DFT results

| crystal | symmetry | theory | remark | E_f [eV/atom] | experiment |
|---|---|---|---|---|---|
| LiNbWO₆ | R3, no. 146 | GGA-PBEsol | doubtful: it includes the strain energy of another functional's geometry | -2.4 | - |
| Hf5Te4 | I4/m | r²SCAN | - | -0.7 | - |
| CoNi₃GeSi₃ | Pm, no. 6 | r²SCAN+rVV10 | doubtful: it includes the strain energy of another functional's geometry | -0.4 | - |
| Ta₂Cl | C2/m, no. 12 | GGA-PBEsol | - | -0.1 | - |
| ordered PbZr₀.₅Ti₀.₅O₃ | P4mm, no. 99 | SevenNet-l3i5+D3(BJ) (machine-learned potential) | - | -2.4 | - |
| HfZr3O8 | Pmm2 | MACE-MPA-0 (machine-learned potential) | - | -3.5 | - |
| Si5Ge7 | Cm | r²SCAN | doubtful: it includes the strain energy of another functional's geometry | 0.0 | - |
| ZrOTe | I-4m2 | GGA-PBEsol | - | -1.2 | - |
| Ga₃Sc₂InN₆ | P3m1, no. 156 | PET-OMat-S+D3(BJ) (machine-learned potential) | - | -0.7 | - |
| ordered BaZr₀.₅Ti₀.₅O₃ | Fm3̄m, no. 225 | DFT-LDA | doubtful: it includes the strain energy of another functional's geometry | -3.6 | - |
| Dy₂Gd₂Ni₁₃B₄ | Cmmm, no. 65 | PBE+U | - | -0.4 | - |
| CaNi₂Ge₂ | I4/mmm, no. 139 | GGA-PBE | doubtful: it includes the strain energy of another functional's geometry | -0.5 | - |
| GST124 | R3̄m, no. 166 | rVV10 | - | 0.0 | formation enthalpy = -79.14 kJ/mol (layered tetradymite-like, 298 K, silver-saturated, extrapolated from 455-505 K, EMF of galvanic cells) |
| In₄GaAl₂P₇ | R3m, no. 160 | PBE+D2 | doubtful: it includes the strain energy of another functional's geometry | -0.2 | - |
| AgNa₂N | P4/mmm, no. 123 | GGA-PBEsol | - | 0.2 | - |
| GeHfO₃ | Pm3̄m, no. 221 | GGA-PBEsol | doubtful | -2.2 | - |
| YLuAl2O6 | P-3m1 | r²SCAN | - | -3.6 | - |
| Al₄N₂PAs | Imm2, no. 44 | PBE+D3(BJ) | - | 0.3 | - |
| Co₅Ag₆Ir | P3m1, no. 156 | BLYP | doubtful: it includes the strain energy of another functional's geometry | 0.3 | - |
| ordered Ge₀.₅Si₂.₅N₄ | I4̄, no. 82 | r²SCAN | - | -1.0 | - |
| Cr2Ti2O7 | C2/m | PBE+U | - | -2.7 | - |
| InBSb₂ | P3m1, no. 156 | PET-OMat-S (machine-learned potential) | - | 0.4 | - |
| Co₂NiSi₆ | P3̄m1, no. 164 | GGA-PBEsol | doubtful: it includes the strain energy of another functional's geometry | -0.5 | - |
| MnSnCl₆ | R3, no. 146 | DFT-LDA | - | -1.2 | - |